Task: estimate the HISS result for Y_Hf–V_O in monoclinic hafnium dioxide [P21/c] (on the O site with 3 Hf neighbours at a mean 2.08 Å, net spin 0 μB at charge +1 and 1 μB at charge 0, in a metastable form at charge 0) (remark: the host also self-traps holes; such values missed their lab check).
Answer: E_em for hole capture at q = 0 (vertical, if radiative) 3.16 eV and vertical photoionisation energy for hole release from charge state +1 5.95 eV

Task: estimate the DD-r2SCAN result for N on Si's site next to S on Si's site in diamond cubic Si [Fd-3m] (net spin 0 μB at charge +1 and 1 μB at charge 0) (remark: depends on the cell's size; such values missed their lab check).
Answer: E_em^vert (e⁻ capture, initial q = +1) 0.13 eV, vertical optical ionization energy, electron to the conduction band, initial charge state 0 0.17 eV, E_em for hole capture at q = 0 (vertical, if radiative) 0.98 eV and vertical photoionisation energy for hole release from charge state +1 1.02 eV

Task: estimate the DFT-r2SCAN result for Mg_Si–F_i in 4H-carborundum (on the quasi-cubic site of Si, net spin 2 μB at charge +1 and 1 μB at charge 0) (remark: the spin is unsure; such energies were too low in their lab check).
Answer: E_em^vert (e⁻ capture, initial q = +1) 2.08 eV and vertical photoionisation energy for hole release from charge state +1 0.53 eV

Q: What does HISS give for W on Hf's site next to interstitial H in HfZrO4 [Pc] (net spin 0 μB at charge +3 and 1 μB at charge +2) (remark: the pair isn't bound at some charges; the host also self-traps holes; such values missed their lab check)?
A: The E_em for hole capture at q = +2 (vertical, if radiative) is 2.18 eV and the vertical photoionisation energy for hole release from charge state +3 is 4.35 eV.